Computed values

| formula | case | functional | remark | atom-projected weight of C at the conduction band edge E_C [%] | CBM spin splitting (minority − majority) [eV] |
|---|---|---|---|---|---|
| C-substituted InP (F-43m, 3.12% C occupancy on the In site, 6.1×10²⁰ cm⁻³) | periodic array of neutral dopants, at the undoped r2SCAN+rVV10 lattice, site symmetry 3m, no spin-orbit coupling | r2SCAN | not checked against measurements; another form is close in energy, and other methods may prefer it | 2.9 | 0.049 |